Simulation summary

Pt2SSe3, neutral S-on-Pt antisite (next to 1 S and 5 Se) in a sheet, 24-atom cell, from the pure elements | hybrid DFT (HSE06) | formation energy 3.16 eV
InAuTe₂, Te_In× in a sheet, 32-atom cell | HSE12 | EA 4.14 eV
InNbO4 (P2/c), (010) surface, 5.8 Å film | PBEsol+DMFT | largest lasting magnetic moment of any d shell in the paramagnetic regime 0.000 μB | largest instantaneous d-electron local moment 1.366 μB
InAl3AsSb3 (Pm) | LMBJ | computed maximum bandgap in the neighbourhood of the Fermi energy 0.731 eV | computed occupied-unoccupied gap 0.731 eV
Ga₂ZnTi₅ (C2/m, no. 12), Hg_Zn, 1 in 4 | DFT-LDA (remark: doubtful: it includes the strain energy of another functional's geometry) | energy of substitution -0.08 eV
MnAlSi (P4/nmm) | hybrid DFT (HSE06) (remark: doubtful: it includes the strain energy of another functional's geometry) | E_f -0.01 eV per atom
Ba7Sb4O (C2/m) | SevenNet-l3i5 (machine-learned potential) | E_f -1.26 eV per atom
NbRh2Al (P4/mmm) | DFT (r2SCAN) | average volume per atom 14.4 Å3/atom